Computed values

| compound | symmetry | case | method | remark | result |
|---|---|---|---|---|---|
| A-lanthanum oxide | - | Sn replacing La, spin state with total moment 1 μB for defect charge 0 and 0 μB for defect charge -1 | r2SCAN | one charge is never the lowest (negative U); such barriers missed their lab check, and real ones can be far lower | E_b,n (classical, CC diagram, q = 0 before capture) 0.29 eV; Marcus electron-capture barrier, q = 0 0.26 eV |
| the reaction Ru(CH3NC(CH3)NCH2)(Me-amd)* → Ru(Me-amd)* + CH3NC(CH3)NCH2* on Al/Ru-terminated RuAl(110) | - | Me-amd: N,N'-dimethylacetamidinate | r²SCAN+rVV10//rev-vdW-DF2 | the same calculation in rev-vdW-DF2 missed its lab check; the barrier may be too low, as DFT didn't follow the whole path; the barrier may be far too high, as the path may not begin at the reactant's lowest pose; the slab's lower magnetic state isn't used | intrinsic activation energy of the surface step, from the adsorbed reactant 1.77 eV |
| (110) surface of MgF₂ | - | ligand transfer F* + B(CH3)3 → CH3* + BF(CH3)2, which hands CH3 to a top Mg atom (originally bonded to 5 F), lateral cell area of 1.58 nm² | transition-state theory on r²SCAN+rVV10 | this method missed its lab check on barriers; a lower path may exist; the products lie above the transition state | log10 of the rate constant (s⁻¹) from the adsorbed state at 150 °C -12.6; log10 of the rate constant (s⁻¹) from the adsorbed state at 250 °C -7.7; log10 of the rate constant (s⁻¹) from the adsorbed state at 350 °C -4.3 |
| theta-alumina | C2/m | pair made of an Al vacancy and a H interstitial defect, charge -1, spin 1/2, on the Al site with 4 O at a mean 1.77 Å, about Cs symmetry, nucleus: Al with 4 O at 1.75 to 1.80 Å, 3.13 Å from the atom with the most spin, mean of 2 alike | DD-PBE0 on HSE06 geometries | the isotropic part lacks core polarization | a_iso(²⁷Al) -1.08 MHz; b(²⁷Al) = (A_∥ − A_iso)/2 0.59 MHz |
| copper (Cu) | Fm-3m | randomly distributed W_Cu substitutional defects, 5.8 defects per 100 lattice sites | PBEsol | - | ρ 10.1 g/cm³; volume change relative to the perfect crystal with the same number of lattice sites (uncertainty at least 0.5 percentage points) 3.2 % |
| zinc-blende cadmium sulfide | - | Ni interstitial defect | r2SCAN | a lower state may be missing | number of unpaired spins in charge state +2 2; number of unpaired spins in charge state +1 1; number of unpaired spins in charge state 0 0.0; μ_Ni in the PAW sphere at defect charge state q = +2 1.42 μ_B; μ_Ni in the PAW sphere at defect charge state q = +1 0.84 μ_B |
| silicon dangling-bond site (two N and one O back-bonds) occupied by P, near the interface of a Si₂N₂O layer on Si(001) | - | d_int = 3.4 Å (in a-Si₂N₂O, from interface #2) | HISS | one site in one model; not checked against measurements | passivation reaction energy (negative if exothermic) exchanging atoms with black P and Si (Fermi level at mid-gap of Si) 1.97 eV |
| fluorinated monoclinic HfO2(-111), with 18.3 F per nm² | - | ligand transfer F* + TiCl4 → Cl* + TiFCl3, which hands Cl to a top Hf atom (originally bonded to 5 F and 3 O; already with 2 Cl in place of as many F; already 2.8 Å from its original site), 1.31 nm² cell | HSE06-D3(BJ)//r²SCAN+rVV10 | not checked against measurements; a ligand has nearly transferred in the adsorbed state; the starting surface has a lower form; the surface is metastable, as it has a lower form | adsorption energy E_ads prior to reaction, with negative values for exothermic adsorption -1.19 eV |